{"formula": "Ge(100)-p(2×2) (clean, buckled dimers)", "case": "band of the antisymmetric C-H stretch of CH3 bonded to N (the higher in wavenumber of 2 such; 11 modes per cell) at the reacting site after the step Hf(NMe2)4 → Hf(NMe2)3* + NMe2*, slab model with a cell area of 1.3 nm²", "xc": "rev-vdW-DF2", "remark": "not checked against measurements; the product may have lower forms", "IR intensity per cell with the field normal to the surface [km/mol]": 27}